Computed values

formula, space group, functional, density [g/cm³], energy above competing phases [meV/atom], states at Fermi level [per eV per atom]
Ti6N5, C2/m, DFT-PBEsol, 5.33, -37, 0.44